r2SCAN+rVV10 run on orthorhombic LaIn₅ (Immm) finished: net magnetic moment μ = 0.0 Bohr magnetons per atom
r2SCAN+rVV10 run on Sc5Ru (C2/m), (001) surface finished: surface energy per unit area = 1.4 J/m2
r2SCAN run on monoclinic Sc₅Co (C2/m) finished: crystallographic density Dx = 3.52 g/cm^3, energy above the lowest-energy combination of other phases = 35 meV/atom, cohesion energy = 4.21 eV/atom, DOS(EF) = 0.65 per eV per atom
r2SCAN run on tetragonal Fe₃Ni (P4/mmm) finished: formation energy = 0.0 eV/atom